According to r²SCAN+rVV10, BaCuS2 (P4/nmm) has a formation energy per atom of -1.39 eV per atom. According to r²SCAN+rVV10, Sn2P2Se6 (P21/c) has a magnetic moment per atom of 0.00 Bohr magnetons per atom. At the r2SCAN level, TiOF2 (P-6m2) shows an average volume per atom of 15.1 Å³/atom. At the r2SCAN level, SrZrN2 (P63/mmc) shows a magnetic moment per atom of 0.00 Bohr magnetons per atom.